learned potential, on a structure that it relaxed and DFT didn't gives Fe2Co3Si(0001) surface (P-3m1) (slab: large) a MLIP adsorption energy of O (MLIP-relaxed structure, no DFT relaxation) of -0.35 eV.